Relaxed structures from a DFT study of Cu on Ga's site at the Ga core of the perfect 60° dislocation in GaAs (F-43m)

They can include metastable forms and reference structures, such as a clean host or a free molecule. Learned potentials proposed many of the starting structures, and made any amorphous part.

The defect in the dipole's cell (As288CuGa287, charge -1, net moment 1 μB), relaxed in r2SCAN:
576
Lattice="18.9511 -19.7375 -0.8986 22.6495 19.7375 0.508 0 0 16.0337" pbc="T T T"
As 24.827 -0.437 -0.236
As 23.024 -3.699 0.016
Ga 18.336 -2.881 -0.001
As 16.098 -3.754 0.087
Ga 25.35 -2.88 0.08
As 20.642 -16.86 0.212
Ga 23.023 -16.021 0.209
As 23.192 -13.553 0.239
As 25.615 -10.259 0.237
Ga 20.93 -9.449 0.226
As 20.878 -6.988 0.166
As 27.975 -6.882 0.227
Ga 16.268 -6.196 0.225
Ga 23.188 -6.161 0.15
Ga 16.113 -16.043 0.27
As 16.273 -13.587 0.329
Ga 25.557 -12.751 0.256
Ga 18.577 -12.743 0.268
As 18.625 -10.286 0.269
Ga 27.961 -9.4 0.281
Ga 30.318 -5.905 0.285
As 30.326 -3.371 0.292
Ga 14.067 -9.486 0.387
As 14.011 -7.062 0.391
Ga 11.645 -3.018 0.417
As 11.137 -0.644 0.388
As 11.782 -10.297 0.512
Ga 32.821 -2.773 0.471
Ga 9.474 -6.371 0.622
As 7.162 -7.052 0.726
As 9.471 -3.988 0.747
As 40.42 -0.438 0.665
As 33.486 -0.341 0.737
Ga 35.884 0.43 0.696
As 36.453 2.856 0.839
Ga 5.169 -2.856 0.878
Ga 1.19 0.44 1.049
Ga 32.133 3.948 1.007
Ga 34.439 7.032 0.962
As 5.707 -0.439 1.076
Ga 8.133 0.334 1.071
As 8.821 2.748 1.142
As 29.9 3.079 1.141
As 32.125 6.342 1.061
Ga 27.561 7.069 1.24
Ga 29.814 10.276 1.164
Ga 11.359 3.46 1.269
As 11.316 6.01 1.255
Ga 13.653 6.932 1.33
As 13.658 9.451 1.281
As 27.522 9.492 1.257
Ga 25.331 13.587 1.34
Ga 25.446 3.739 1.408
As 18.406 6.15 1.409
As 25.31 6.187 1.351
Ga 20.712 6.98 1.402
As 20.669 9.442 1.376
Ga 16.003 10.276 1.35
Ga 22.973 10.279 1.35
As 23.028 12.737 1.38
As 16.065 12.761 1.357
Ga 18.422 13.557 1.397
As 25.503 16.041 1.421
As 14.445 -0.542 1.55
As 16.253 2.834 1.465
As 23.209 2.856 1.501
Ga 18.558 3.684 1.492
As 18.619 16.021 1.46
Ga 20.989 16.86 1.466
As 28.246 -0.448 1.728
Ga 16.677 0.385 1.67
Ga 23.631 0.411 1.726
As 21.365 -0.441 1.751
As 19.516 -3.716 2.026
Ga 21.797 -2.885 1.987
As 26.681 -3.576 2.089
Ga 14.932 -2.929 2.074
Ga 30.214 0.838 2.059
Ga 19.53 -16.024 2.224
Ga 22.04 -12.729 2.243
As 22.098 -10.262 2.232
Ga 24.43 -9.434 2.229
As 17.42 -7.015 2.23
As 24.403 -6.958 2.166
Ga 19.7 -6.171 2.161
Ga 26.726 -6.053 2.198
Cu 28.965 -2.763 2.157
As 17.195 -16.888 2.26
As 19.71 -13.564 2.265
Ga 15.175 -12.737 2.347
As 29.123 -10.303 2.298
Ga 17.482 -9.462 2.278
As 31.476 -6.873 2.315
As 15.197 -10.301 2.376
Ga 12.871 -6.267 2.413
As 12.749 -3.854 2.4
Ga 10.637 -9.526 2.539
Ga 33.849 -6.11 2.454
As 34 -3.63 2.5
As 10.613 -7.126 2.598
Ga 36.426 -2.872 2.567
As 36.958 -0.439 2.686
Ga 39.336 0.414 2.677
Ga 6.074 -6.209 2.754
Ga 8.461 -3.094 2.793
Ga 32.529 0.7 2.784
As 6.159 -3.776 2.856
Ga 35.448 3.773 2.863
As 35.534 6.199 2.945
As 2.267 -0.415 3.047
As 33.159 3.059 2.98
As 9.048 -0.726 3.097
Ga 4.645 0.439 3.078
As 5.203 2.866 3.109
Ga 7.652 3.628 3.14
Ga 30.993 7.105 3.087
As 30.963 9.51 3.145
Ga 28.759 3.883 3.158
As 7.762 6.12 3.165
As 28.715 6.297 3.223
Ga 10.141 6.907 3.237
As 12.668 2.709 3.312
As 24.112 9.454 3.347
Ga 12.492 10.344 3.262
Ga 26.393 10.303 3.278
As 26.426 12.74 3.328
Ga 13.146 0.238 3.432
As 26.592 2.902 3.413
Ga 14.99 3.639 3.426
As 14.879 6.124 3.357
As 21.881 6.157 3.412
Ga 17.207 6.967 3.399
Ga 24.16 7.003 3.36
As 17.18 9.444 3.363
Ga 19.508 10.264 3.381
As 19.572 12.729 3.398
Ga 21.899 13.563 3.394
Ga 24.429 16.889 3.44
As 19.766 2.855 3.522
Ga 22.043 3.699 3.49
As 22.096 16.022 3.46
As 17.899 -0.446 3.723
Ga 20.163 0.407 3.714
Ga 27.062 0.468 3.662
As 24.823 -0.437 3.774
As 23 -3.704 4.03
Ga 18.337 -2.881 4.009
Ga 25.318 -2.893 3.988
Ga 23.184 -6.166 4.149
As 16.099 -3.754 4.097
As 30.333 -3.437 4.122
As 20.641 -16.861 4.22
Ga 23.022 -16.022 4.217
As 23.191 -13.554 4.247
As 25.614 -10.264 4.241
Ga 20.928 -9.451 4.233
As 20.874 -6.991 4.175
As 27.976 -6.897 4.212
Ga 16.268 -6.195 4.234
Ga 16.111 -16.044 4.276
As 16.272 -13.588 4.336
Ga 25.556 -12.754 4.262
Ga 18.576 -12.744 4.276
As 18.623 -10.287 4.277
Ga 27.96 -9.409 4.28
Ga 30.326 -5.945 4.301
Ga 14.068 -9.484 4.396
As 14.012 -7.061 4.4
Ga 11.645 -3.018 4.425
As 11.138 -0.644 4.396
As 11.784 -10.294 4.521
Ga 32.804 -2.793 4.509
Ga 9.474 -6.371 4.63
As 7.162 -7.053 4.734
As 33.484 -0.353 4.739
As 40.42 -0.438 4.672
Ga 35.883 0.426 4.699
As 9.471 -3.988 4.755
As 36.452 2.853 4.846
Ga 5.169 -2.856 4.886
Ga 32.133 3.958 5.012
Ga 34.44 7.036 4.969
As 5.707 -0.439 5.083
Ga 8.133 0.334 5.079
Ga 1.189 0.44 5.057
As 8.821 2.747 5.149
As 32.128 6.349 5.068
As 29.897 3.104 5.152
Ga 27.562 7.066 5.245
Ga 29.813 10.276 5.172
Ga 11.358 3.46 5.277
As 11.315 6.01 5.261
Ga 13.653 6.932 5.337
As 13.658 9.449 5.286
As 27.522 9.489 5.264
Ga 25.331 13.588 5.348
Ga 25.448 3.731 5.413
As 18.405 6.15 5.417
As 25.313 6.181 5.358
Ga 20.712 6.98 5.411
As 20.669 9.442 5.384
Ga 16.002 10.276 5.359
Ga 22.973 10.279 5.359
As 23.028 12.737 5.388
As 16.064 12.761 5.362
Ga 18.421 13.556 5.406
As 25.503 16.041 5.429
As 16.253 2.835 5.474
As 23.209 2.857 5.511
Ga 18.557 3.684 5.501
As 18.617 16.021 5.463
Ga 20.988 16.86 5.473
As 14.445 -0.542 5.559
As 28.272 -0.384 5.747
Ga 16.677 0.386 5.679
Ga 23.628 0.414 5.731
As 21.365 -0.44 5.761
As 19.515 -3.716 6.04
Ga 21.792 -2.883 6.001
As 26.615 -3.652 6.06
Ga 14.933 -2.928 6.083
Ga 28.991 -2.805 6.077
Ga 30.258 0.884 6.057
Ga 19.53 -16.024 6.232
As 22.095 -10.266 6.24
Ga 24.427 -9.444 6.234
As 17.421 -7.014 6.239
As 24.396 -6.971 6.171
Ga 19.701 -6.171 6.171
Ga 26.729 -6.125 6.19
As 17.194 -16.888 6.268
As 19.708 -13.565 6.273
Ga 22.039 -12.731 6.251
As 29.121 -10.31 6.303
Ga 17.483 -9.461 6.287
As 31.487 -6.896 6.325
Ga 15.177 -12.735 6.355
As 15.198 -10.299 6.385
Ga 12.871 -6.266 6.422
As 12.75 -3.853 6.409
Ga 10.638 -9.524 6.548
Ga 33.858 -6.124 6.469
As 34.02 -3.642 6.509
As 10.614 -7.125 6.607
Ga 36.443 -2.872 6.577
As 36.96 -0.438 6.692
Ga 39.339 0.415 6.685
Ga 6.074 -6.209 6.762
Ga 8.461 -3.093 6.801
Ga 32.562 0.713 6.779
As 6.16 -3.777 6.864
Ga 35.454 3.779 6.868
As 33.165 3.073 6.986
As 35.537 6.204 6.952
As 9.047 -0.726 7.105
As 2.267 -0.415 7.055
Ga 4.645 0.438 7.085
As 5.202 2.866 7.117
Ga 7.651 3.626 7.148
Ga 30.994 7.109 7.096
Ga 28.759 3.896 7.173
As 7.76 6.118 7.172
As 28.715 6.306 7.234
Ga 10.14 6.902 7.245
As 30.964 9.512 7.154
As 12.667 2.709 7.32
Ga 12.495 10.324 7.275
Ga 26.394 10.302 7.285
As 26.427 12.739 7.335
Ga 13.145 0.239 7.44
As 26.598 2.901 7.423
Ga 14.989 3.639 7.434
As 14.879 6.123 7.365
As 21.883 6.156 7.42
Ga 17.207 6.966 7.407
Ga 24.162 7.001 7.367
As 17.181 9.442 7.371
As 24.113 9.452 7.354
Ga 19.509 10.263 7.389
As 19.573 12.728 7.406
Ga 21.9 13.563 7.402
Ga 24.43 16.889 7.448
As 19.766 2.856 7.531
Ga 22.043 3.698 7.501
As 22.096 16.022 7.467
As 17.9 -0.445 7.732
Ga 20.164 0.408 7.724
Ga 27.058 0.478 7.706
As 24.829 -0.439 7.782
As 23.024 -3.706 8.032
Ga 18.337 -2.88 8.021
Ga 25.342 -2.878 8.025
As 16.099 -3.753 8.107
As 20.641 -16.861 8.228
Ga 23.022 -16.023 8.225
Ga 20.93 -9.45 8.242
As 20.878 -6.99 8.183
As 27.965 -6.915 8.227
Ga 16.269 -6.195 8.243
Ga 23.189 -6.169 8.159
As 30.347 -3.441 8.207
Ga 16.115 -16.041 8.285
As 16.274 -13.585 8.345
As 23.189 -13.556 8.255
Ga 25.555 -12.758 8.271
Ga 18.577 -12.742 8.284
As 18.625 -10.286 8.286
As 25.611 -10.269 8.25
Ga 27.96 -9.429 8.29
Ga 30.315 -5.991 8.295
Ga 14.069 -9.483 8.404
As 14.012 -7.06 8.408
Ga 11.645 -3.017 8.434
As 11.137 -0.643 8.405
As 11.785 -10.292 8.529
Ga 32.874 -2.758 8.508
Ga 9.475 -6.37 8.638
As 7.162 -7.052 8.742
As 40.421 -0.438 8.68
As 33.494 -0.328 8.749
Ga 35.9 0.434 8.708
As 9.471 -3.987 8.764
Ga 5.17 -2.856 8.893
As 36.455 2.861 8.854
Ga 32.136 3.961 9.022
Ga 34.442 7.038 8.978
As 5.707 -0.439 9.092
Ga 8.133 0.334 9.087
Ga 1.191 0.441 9.065
As 32.129 6.352 9.077
As 8.82 2.747 9.158
As 29.898 3.11 9.163
Ga 29.814 10.277 9.18
Ga 11.358 3.458 9.286
As 11.315 6.007 9.27
Ga 13.654 6.925 9.348
Ga 27.561 7.071 9.256
As 13.661 9.441 9.299
As 27.522 9.493 9.273
Ga 25.451 3.73 9.425
As 18.406 6.15 9.425
As 25.314 6.18 9.367
Ga 20.712 6.979 9.419
As 20.671 9.441 9.392
Ga 16.006 10.269 9.369
Ga 22.974 10.279 9.366
As 23.029 12.736 9.396
As 16.071 12.754 9.375
Ga 18.427 13.554 9.415
Ga 25.332 13.587 9.356
As 25.504 16.04 9.436
As 16.252 2.835 9.482
As 23.212 2.853 9.519
Ga 18.556 3.684 9.51
As 18.625 16.018 9.474
Ga 20.994 16.86 9.482
As 14.444 -0.541 9.567
Ga 16.676 0.386 9.687
Ga 23.633 0.411 9.748
As 21.37 -0.442 9.768
As 28.273 -0.367 9.782
As 19.526 -3.715 10.045
Ga 21.809 -2.884 10.009
As 26.615 -3.654 10.09
Ga 14.931 -2.927 10.092
Ga 28.969 -2.779 10.143
Ga 30.264 0.896 10.077
Ga 19.532 -16.024 10.24
As 22.096 -10.265 10.249
Ga 24.429 -9.446 10.245
As 17.424 -7.013 10.247
As 24.396 -6.972 10.183
Ga 19.704 -6.17 10.18
Ga 26.729 -6.132 10.21
As 17.196 -16.886 10.277
As 19.709 -13.565 10.282
Ga 22.04 -12.731 10.26
As 29.121 -10.312 10.317
Ga 17.485 -9.46 10.295
As 31.482 -6.888 10.334
Ga 15.179 -12.733 10.364
As 15.2 -10.297 10.393
Ga 12.871 -6.266 10.43
As 12.748 -3.853 10.418
Ga 33.86 -6.125 10.473
As 34.022 -3.641 10.521
Ga 10.639 -9.524 10.556
As 10.614 -7.125 10.616
Ga 36.451 -2.87 10.585
As 36.964 -0.435 10.703
Ga 39.344 0.416 10.694
Ga 6.074 -6.209 10.771
Ga 8.46 -3.093 10.81
Ga 32.566 0.72 10.799
As 6.158 -3.776 10.873
Ga 35.458 3.782 10.879
As 33.168 3.079 10.996
As 35.538 6.207 10.961
As 9.046 -0.726 11.114
As 2.267 -0.415 11.064
Ga 4.645 0.438 11.094
As 5.202 2.865 11.126
Ga 30.995 7.11 11.105
Ga 7.651 3.626 11.157
Ga 28.759 3.9 11.187
As 7.76 6.117 11.182
As 28.716 6.309 11.243
As 30.965 9.514 11.162
As 12.667 2.709 11.329
Ga 10.141 6.899 11.255
Ga 12.493 10.323 11.282
Ga 26.393 10.303 11.294
As 26.426 12.74 11.344
Ga 13.145 0.238 11.449
As 26.597 2.905 11.437
Ga 14.99 3.637 11.444
As 14.88 6.121 11.376
As 21.882 6.155 11.427
Ga 17.209 6.964 11.417
Ga 24.161 7.002 11.374
As 17.183 9.439 11.381
As 24.113 9.453 11.362
Ga 19.511 10.261 11.397
As 19.577 12.726 11.416
Ga 21.903 13.563 11.41
As 19.766 2.854 11.537
Ga 22.043 3.697 11.508
As 22.102 16.021 11.475
Ga 24.433 16.889 11.456
As 17.899 -0.446 11.737
Ga 20.164 0.406 11.731
As 24.83 -0.437 11.799
Ga 27.059 0.485 11.751
As 23.03 -3.704 12.047
Ga 18.34 -2.88 12.026
As 16.101 -3.753 12.113
Ga 25.348 -2.874 12.067
As 20.642 -16.86 12.237
Ga 23.022 -16.023 12.234
As 20.88 -6.988 12.192
As 27.965 -6.91 12.244
Ga 23.192 -6.167 12.175
As 30.343 -3.432 12.227
Ga 16.117 -16.041 12.295
As 23.19 -13.555 12.264
Ga 25.555 -12.757 12.281
Ga 18.578 -12.741 12.293
As 18.626 -10.285 12.295
As 25.611 -10.267 12.261
Ga 20.931 -9.449 12.251
Ga 27.96 -9.425 12.303
Ga 16.27 -6.194 12.251
Ga 30.314 -5.984 12.311
As 16.275 -13.585 12.354
Ga 14.07 -9.483 12.413
As 14.013 -7.06 12.417
Ga 11.644 -3.018 12.442
As 11.136 -0.643 12.413
As 11.785 -10.292 12.537
Ga 32.877 -2.755 12.521
Ga 9.475 -6.371 12.647
As 40.422 -0.437 12.69
Ga 35.902 0.435 12.72
As 7.162 -7.052 12.751
As 9.47 -3.988 12.772
As 33.495 -0.326 12.762
Ga 5.169 -2.856 12.903
As 36.457 2.861 12.863
Ga 32.136 3.963 13.033
Ga 34.443 7.039 12.987
As 5.707 -0.439 13.101
Ga 8.133 0.334 13.096
Ga 1.191 0.441 13.074
As 32.13 6.354 13.086
As 8.82 2.747 13.167
As 29.9 3.109 13.172
Ga 29.814 10.277 13.189
Ga 11.358 3.459 13.295
As 11.315 6.009 13.281
Ga 27.561 7.07 13.265
As 13.659 9.447 13.308
As 27.522 9.493 13.282
Ga 25.445 3.739 13.435
As 18.406 6.149 13.434
As 25.311 6.186 13.374
Ga 13.653 6.928 13.357
Ga 20.713 6.978 13.427
As 20.671 9.441 13.401
Ga 16.005 10.271 13.376
Ga 22.974 10.278 13.375
As 23.029 12.736 13.406
As 16.07 12.756 13.382
Ga 18.427 13.555 13.422
Ga 25.332 13.587 13.365
As 25.503 16.041 13.446
As 16.253 2.833 13.491
As 23.209 2.855 13.526
Ga 18.558 3.683 13.518
As 18.63 16.019 13.481
Ga 20.997 16.861 13.489
As 14.445 -0.542 13.574
Ga 16.677 0.385 13.695
As 21.365 -0.441 13.774
As 28.266 -0.368 13.811
Ga 23.628 0.412 13.764
Ga 21.804 -2.883 14.02
As 19.522 -3.715 14.052
As 26.631 -3.636 14.122
Ga 14.932 -2.928 14.098
Ga 30.255 0.895 14.093
Ga 19.531 -16.024 14.25
As 24.4 -6.965 14.195
Ga 19.703 -6.17 14.188
Ga 26.733 -6.113 14.232
Ga 29.012 -2.779 14.214
As 17.196 -16.887 14.286
As 19.71 -13.564 14.29
Ga 22.04 -12.729 14.269
As 22.098 -10.263 14.258
As 29.121 -10.303 14.33
Ga 17.485 -9.46 14.304
Ga 24.43 -9.439 14.256
As 17.423 -7.013 14.255
Ga 15.179 -12.734 14.373
As 15.2 -10.298 14.402
As 31.48 -6.874 14.351
Ga 12.871 -6.266 14.438
As 12.748 -3.853 14.425
Ga 33.858 -6.117 14.478
As 34.031 -3.638 14.528
Ga 10.639 -9.525 14.565
As 10.614 -7.125 14.624
Ga 36.45 -2.87 14.589
As 36.962 -0.436 14.715
Ga 39.34 0.416 14.704
Ga 6.074 -6.209 14.779
Ga 8.46 -3.094 14.819
Ga 32.559 0.717 14.814
As 6.158 -3.777 14.882
Ga 35.458 3.781 14.889
As 33.169 3.075 15.003
As 35.538 6.205 14.97
As 9.047 -0.726 15.123
As 2.267 -0.414 15.073
Ga 4.645 0.438 15.103
As 5.203 2.866 15.135
Ga 30.995 7.108 15.114
Ga 7.652 3.627 15.166
Ga 28.761 3.896 15.199
As 7.761 6.12 15.191
As 30.965 9.512 15.172
As 12.668 2.708 15.338
As 28.716 6.307 15.252
Ga 10.14 6.906 15.265
Ga 12.492 10.338 15.291
Ga 26.393 10.303 15.303
As 26.591 2.917 15.44
As 14.879 6.123 15.384
As 21.882 6.156 15.436
Ga 17.208 6.966 15.425
Ga 24.16 7.004 15.383
As 17.181 9.442 15.39
As 24.112 9.454 15.372
Ga 19.509 10.262 15.406
As 19.574 12.728 15.425
As 26.426 12.74 15.353
Ga 21.9 13.563 15.419
Ga 13.146 0.238 15.458
As 19.766 2.854 15.547
Ga 14.99 3.638 15.452
Ga 22.043 3.698 15.517
As 22.097 16.022 15.486
Ga 24.43 16.889 15.466
As 17.899 -0.446 15.747
Ga 20.163 0.406 15.74
Ga 27.056 0.503 15.789
